DFT-r2SCAN run on TaNi4Al3 in Im-3m, (211) surface, no spin finished: surface energy = 2.02 J/m²
r²SCAN+rVV10 run on SrCl2·6H2O in P321, (02-21) surface (remark: perhaps lowered by a distortion) finished: surface energy = 0.31 J/m²
DFT-r2SCAN run on pyrochlore Lu₂O₇Sn₂(111) slab finished: surface energy = 1.30 J/m²
DFT-r2SCAN run on CaIn₄Ir(015) slab in Pmma finished: surface energy = 0.95 J/m²
r²SCAN+rVV10 run on RuTa₈(213̄1) slab in R3̄ finished: surface energy = 3.23 J/m²
DFT-r2SCAN run on Ag₆Cd₅Sr₃(001) slab in Immm finished: surface energy = 0.68 J/m²
r²SCAN+rVV10 run on STeTl(11̄1) slab in P1 finished: surface energy = 0.36 J/m²
DFT-r2SCAN run on W2NiB2 in Immm, (121) surface, no spin finished: surface energy = 3.32 J/m²
DFT-r2SCAN run on Bi₂K₅Sb₂(201) slab in C2/m finished: surface energy = 0.25 J/m²
r²SCAN+rVV10 run on Fe12As5 in R32, (02-21) surface finished: surface energy = 1.46 J/m²
DFT-r2SCAN run on ordered Sc₀.₂₅In₀.₇₅N(111̄) slab in Cm finished: surface energy = 1.48 J/m²
DFT-PBEsol run on C54 Si₂Ti(010) slab in Fddd finished: surface energy = 2.19 J/m²
DFT-r2SCAN run on MnZn₈(301) slab in I4/mmm finished: surface energy = 0.72 J/m²
r²SCAN+rVV10 run on CdZnTe2 in I-42d, (102) surface finished: surface energy = 0.40 J/m²
DFT-r2SCAN run on Pd₃SrZn₂(101̄0) slab in P6/mmm finished: surface energy = 1.20 J/m²
r²SCAN+rVV10 run on Bi₂SnSr₂(001) slab in Cmc2₁ finished: surface energy = 0.50 J/m²
DFT-r2SCAN run on GeLi₂Te₄Tl₂(110) slab in Fmm2 finished: surface energy = 0.22 J/m²
r²SCAN+rVV10 run on As₂Ba(010) slab in Pc (remark: may be polar) finished: surface energy = 0.65 J/m²
DFT-r2SCAN run on AlInO₃(101̄0) slab in P6₃/mmc finished: surface energy = 1.17 J/m²
DFT-r2SCAN run on BaF₇GaZn(102̄) slab in P2₁/c finished: surface energy = 0.41 J/m²
DFT-r2SCAN run on GaO₃Si(100) slab in I4₁/a finished: surface energy = 0.91 J/m²
DFT (LDA) run on FeGe₂Nd(010) slab in P2₁/m, spin-restricted finished: surface energy = 1.48 J/m²
DFT-r2SCAN run on CaRuO4 in P-1, (110) surface finished: surface energy = 0.56 J/m²
DFT-r2SCAN run on O₂ScSn(011̄8) slab in R3̄m finished: surface energy = 0.73 J/m²
DFT-r2SCAN run on NNi₂W₃(221) slab in P4₁32, spin-restricted finished: surface energy = 3.06 J/m²
DFT-r2SCAN run on RhSmSn(101̄1) slab in P6̄2m finished: surface energy = 1.27 J/m²
DFT-r2SCAN run on AlPd₆V(331) slab in Fm3̄m finished: surface energy = 1.81 J/m²
DFT-r2SCAN run on Dy₃S₇Sc₂(203̄) slab in C2/m finished: surface energy = 0.78 J/m²
DFT-r2SCAN run on LaMgNbO₆Sr(111) slab in Pc finished: surface energy = 1.32 J/m²
DFT-r2SCAN run on Br₄Cl₂SeTl₂(101) slab in I4/mmm finished: surface energy = 0.07 J/m²
DFT-PBEsol run on Ag₂CaGe₂(103) slab in I4/mmm finished: surface energy = 0.89 J/m²
DFT-r2SCAN run on Mg₂Nb₂NiO₈(201) slab in C2/c finished: surface energy = 1.22 J/m²